Simulation summary

| compound | space group | system | functional | result |
|---|---|---|---|---|
| iridium silicide (Ir₂Si) | Pnma | Ge-for-Si substitution, 1 out of 8 | DFT-HSE06 | substitution energy 1.22 eV |
| BrPZn₂ | I4̄2d | - | DFT-HSE06 | calculated widest gap near the Fermi level 2.842 eV; calculated gap between filled and empty levels 2.842 eV |